Computed values

| compound | symmetry | functional | energy of formation [eV per atom] |
|---|---|---|---|
| BaCuGaP2 | P21/c | DFT (r2SCAN) | -0.75 |